Computed values

TlWOI4 in C2/m, #12 by hybrid DFT (HSE06) (remark: doubtful: it includes the strain energy of another functional's geometry) => formation energy -0.70 eV per atom
Ti2NP in P6_3/mmc, #194 by PET-OMat-S (machine-learned potential) => C44 171.5 GPa, polycrystalline Poisson's ratio ν (Hill average) 0.232, longitudinal sound velocity v_l (polycrystalline) 8.620 km/s, shear sound speed (polycrystalline) 5.092 km/s, θ_D from the mean sound velocity 728.4 K
MoWNb2 in Cmm2, #35 by MACE-MPA-0 (machine-learned potential) (remark: without LO-TO splitting) => ω_max(Γ) 225 cm-1
CuNi2Fe in P4/mmm, #123 by PET-OMat-S (machine-learned potential) => lowest ω_opt(Γ) (< 0 if imaginary) 147.0 cm-1
Y2Ba2O5 in C2/m, #12, -1.5% [100] uniaxial strain by BEEF-vdW => mean atomic volume 17.8 Å³ per atom
InLiSSe in I2_12_12_1, #24, +3% [100] uniaxial strain by DFT (PBEsol) => calculated lowest direct band-gap energy E_dir 1.844 eV
BiCdInBr5Cl in P1, #1 by PET-OMAD-S (machine-learned potential) => mean atomic volume 34.1 Å³ per atom
AlKCs2F6 in Fm-3m, #225, same cell size and shape as Cs2KSbF6 by hybrid DFT (HSE06) => ⟨d_NN⟩ 2.278 Å, average distance from the Al site to its 6 nearest neighbors 1.858 Å
AlGaPBi in Cc by hybrid DFT (HSE06) => mean atomic volume 25.4 Å³ per atom
Mg2In2Se3Te2 in P-3m1 by rev-vdW-DF2 => C13 13.61 GPa, C33 51.57 GPa, C44 11.87 GPa, polycrystalline Poisson's ratio ν (Hill average) 0.281
ScFrTe2 in P6_3/mmc, #194 by SCAN => mean atomic volume 36.9 Å³ per atom
MnNi2Al3 in P4/mmm by AM05 => mean atomic volume 12.0 Å³ per atom
SnCaAg2Cl6 in R3, #146 by DFT (r2SCAN) => formation energy -1.39 eV per atom
Rb2KIrO6 in Fm-3m by DFT-LDA => formation energy -1.28 eV per atom
wurtzite gallium nitride in P6_3mc, #186 by hybrid DFT (HSE06) => calculated bandgap 3.20 eV [experimental value: band gap 3.4 eV (2H)]
TiZrAs in I4/mmm, #139, at 10 GPa by MACE-MPA-0 (machine-learned potential) (remark: without LO-TO splitting) => ω_max(Γ) 336 cm-1